Formula  Space group  System  Theory  Strain energy [meV/atom]  Tension-positive uniaxial stress [GPa]
Li2SbNbO6  R-3  +2% uniaxial strain along [11-20], other dimensions held  PET-OMat-S (machine-learned potential)  3.407  4.929